compound & symmetry & method & formation energy [eV atom⁻¹] & experimental value \\
\hline
Al₅N₄ & P3m1 & r2SCAN & -1.42 & - \\
PtMnSi & P6̄2m & r2SCAN & -0.67 & - \\
Sc₇Si₃ & R3̄ & r2SCAN & -0.61 & - \\
Sn₇Mn₈La₂₁C₁₂ & Fm3̄m & r2SCAN & -0.53 & - \\
Ir₃Ru₂Ti₃Si₂O₂₀ & Cmmm & r2SCAN+U & -2.13 & - \\
ZrPt₂Se₄ & R3̄m & r2SCAN+rVV10 & -0.84 & - \\
Y₂Sr₃Si₃ & Cmce & r2SCAN & -0.56 & - \\
In₂PtGeS₅ & Cmcm & r2SCAN+rVV10 & -0.56 & - \\
BeMgS₂ & Pmn2₁ & r2SCAN+rVV10 & -1.42 & - \\
Hf4S5 & I4/mmm & r2SCAN+rVV10 & -1.44 & - \\
CdAs & Pbca & r2SCAN & -0.16 & - \\
CrBi₂S₄ & P2₁/m & r2SCAN+rVV10 & -0.59 & - \\
ZrInMgN₃ & C2/m & r2SCAN & -1.00 & - \\
LaMnNi2 & Pmmn & r2SCAN & -0.27 & - \\
AgSbSe2 & R-3m & r2SCAN+D4 & -0.22 & AgSbSe2 (Fm-3m): formation enthalpy = -91 kJ/mol, or -0.236 eV/atom (298 K, EMF) \\
BiVTa₂ & P2₁/m & r2SCAN+rVV10 & 0.04 & - \\
La2FeS4 & Fd-3m & r2SCAN+rVV10 & -1.72 & - \\
Tc₂WSi & Fm3̄m & r2SCAN & -0.32 & - \\
GaInSb₄ & Pm & r2SCAN+rVV10 & -0.11 & - \\
Li3Be2As2Cl & I4/mmm & r2SCAN & -0.94 & - \\
Sb₃Te₇ & C2 & r2SCAN+rVV10 & -0.08 & - \\
Mn₂GeTaSe₆ & P3 & r2SCAN+rVV10 & -0.69 & - \\
BiNi₂Fe & I4/mmm & r2SCAN+rVV10 & 0.09 & - \\
Zr₂LiS₃ & P321 & r2SCAN & -1.80 & - \\